Task: estimate the optB88-vdW//rev-vdW-DF2 result for the reaction Si2Cl6* → 2 SiCl3* on Co/Si-terminated CoSi(100) precovered with 2.6 acac per nm² (1.56 nm² cell, acac: acetylacetonate) (remark: the same calculation in rev-vdW-DF2 missed its lab check on clean surfaces' barriers; a lower path, on which other bonds change too, may exist).
Answer: activation barrier from the adsorbed reactant 2.19 eV and energy of the transition state relative to the gas-phase reactant 1.44 eV

Task: estimate the r2SCAN+rVV10//rev-vdW-DF2 result for the elementary step AlBr₃* → AlBr₂* + Br* on D0₂₃-type ZrAl₃(110) with Al termination (remark: the same calculation in rev-vdW-DF2 missed its lab check).
Answer: activation barrier from the adsorbed reactant 0.04 eV and energy of the transition state relative to the gas-phase reactant -2.43 eV

Q: What does rev-vdW-DF2 give for bond cleavage in adsorbed CH₃CH₂CH yielding CH₃CH₂C* + H* on the Mo/Si termination of tetragonal MoSi₂(110) (remark: this method missed its lab check)?
A: The activation barrier from the adsorbed reactant is 0.19 eV.

Q: What does r2SCAN+rVV10//rev-vdW-DF2 give for the surface step Al(CH₃)Cl₂* → AlCl₂* + CH₃* on aluminum/copper-terminated η2-CuAl(001), cell axes b < c < a (remark: the same calculation in rev-vdW-DF2 missed its lab check)?
A: The activation barrier from the adsorbed reactant is 0.74 eV and the energy of the transition state relative to the gas-phase reactant is -1.49 eV.

Q: What does optB88-vdW//rev-vdW-DF2 give for adsorbed CH₃CHCH₂ → adsorbed CH₃CHCH + adsorbed H on θ-CuAl₂(101) with Al/Cu termination (remark: the same calculation in rev-vdW-DF2 missed its lab check)?
A: The activation barrier from the adsorbed reactant is 1.09 eV and the energy of the transition state relative to the gas-phase reactant is 0.61 eV.

Q: What does rev-vdW-DF2 give for the reaction SiH2I2* → SiHI2* + H* on Ni/Si-terminated NiSi(111) precovered with 7.8 Ni per nm² (1.16 nm² cell) (remark: this method missed its lab check on clean surfaces' barriers; the surface itself rearranges; an adsorbate has partly split; an adsorbed state may be short-lived; it may split as it lands; the path may rise further; only an estimate, as no saddle converged; further bonds break past the saddle; the top lies below the separated reactants or products)?
A: The activation barrier from the adsorbed reactant is 0.01 eV.

Task: estimate the r2SCAN+rVV10//rev-vdW-DF2 result for the cleavage of CH₃CH₂I* into CH₃CHI* and H* on the (0001) face of ruthenium predosed with 3.1 Me-amd per square nanometre (1.59 nm² cell, Me-amd: N,N'-dimethylacetamidinate) (remark: the same calculation in rev-vdW-DF2 missed its lab check on clean surfaces' barriers; the barrier may be too high, as the path starts above the reactants' lowest state; further bonds break past the saddle).
Answer: activation barrier from the adsorbed reactant 1.74 eV, reverse activation barrier from the separately adsorbed products 0.38 eV and energy of the transition state relative to the gas-phase reactant 0.88 eV

Q: What does RPBE//rev-vdW-DF2 give for breakdown of CH₃OH* into CH₃* and OH* on an Mo(321) surface carrying a preadsorbed I layer of 6.3 atoms per nm² (1.11 nm² cell) (remark: a structure isn't fully relaxed; the program warned about an electronic state)?
A: The activation barrier from the adsorbed reactant is 1.50 eV, the reverse activation barrier from the separately adsorbed products is 2.57 eV, the energy of the transition state relative to the gas-phase reactant is 1.50 eV and the energy of the transition state less that on the clean surface, both relative to the gas is 1.21 eV.

Q: What does optB88-vdW//rev-vdW-DF2 give for the reaction Hf(CH3O)(MeCp)2(NH)* → Hf(CH3O)(MeCp)2N* + H* on Hf/N-terminated HfN(100) (remark: the same calculation in rev-vdW-DF2 missed its lab check)?
A: The activation barrier from the adsorbed reactant is 1.41 eV.

Task: estimate the optB88-vdW//rev-vdW-DF2 result for the bond-breaking step that turns adsorbed CH₃NH₂ into adsorbed CH₂NH₂ plus hydrogen adatom on Al/Ru-terminated RuAl(110) (remark: the same calculation in rev-vdW-DF2 missed its lab check).
Answer: activation barrier from the adsorbed reactant 0.80 eV and energy of the transition state relative to the gas-phase reactant -0.44 eV

Q: What does optB88-vdW//rev-vdW-DF2 give for the reaction IrCp(CO)2* → IrCp(CO)* + CO* on Ir(211) precovered with 7.7 NH per nm² (1.82 nm² cell) (remark: the same calculation in rev-vdW-DF2 missed its lab check on clean surfaces' barriers)?
A: The activation barrier from the adsorbed reactant is 0.43 eV, the energy of the transition state relative to the gas-phase reactant is -2.31 eV and the energy of the transition state less that on the clean surface, both relative to the gas is 2.35 eV.

Task: estimate the optB88-vdW//rev-vdW-DF2 result for dissociation of adsorbed CHNH₂ into CNH₂* and H* on Al-terminated NiAl(100) (remark: the same calculation in rev-vdW-DF2 missed its lab check).
Answer: activation barrier from the adsorbed reactant 1.42 eV

Q: What does optB88-vdW//rev-vdW-DF2 give for the bond-breaking step RhCl(CO)₂* → Rh(CO)₂* + chlorine adatom on rhodium (211) with a preadsorbed NH density of 7.5 nm⁻² (1.07 nm² cell) (remark: the same calculation in rev-vdW-DF2 missed its lab check on clean surfaces' barriers; the layer rearranges into a higher form than its reference, and a lower one may exist; an adsorbed state may be short-lived)?
A: The activation barrier from the adsorbed reactant is 0.01 eV.

Q: What does optB88-vdW//rev-vdW-DF2 give for the reaction CH3F* → CH3* + F* on Co(0001) (remark: the same calculation in rev-vdW-DF2 missed its lab check; the barrier may be too low, as DFT didn't follow the whole path)?
A: The activation barrier from the adsorbed reactant is 1.03 eV and the energy of the transition state relative to the gas-phase reactant is 0.76 eV.

Q: What does r2SCAN+rVV10//rev-vdW-DF2 give for SiH₂I₂* ⟶ SiHI₂* + H* on a 7.6 nm⁻² Si-precovered, Si-terminated IrSi(011) surface (b < a < c) (1.57 nm² cell) (remark: the same calculation in rev-vdW-DF2 missed its lab check on clean surfaces' barriers)?
A: The activation barrier from the adsorbed reactant is 0.17 eV, the reverse activation barrier from the separately adsorbed products is 2.82 eV and the energy of the transition state relative to the gas-phase reactant is -0.46 eV.

Task: estimate the rev-vdW-DF2 result for the reaction Sc(CH3)Cp2* → ScCp2* + CH3* on Al/Sc-terminated Al3Sc(111) (remark: this method missed its lab check; an adsorbate's ring lies on the surface, and has nearly left its metal).
Answer: activation barrier from the adsorbed reactant 0.25 eV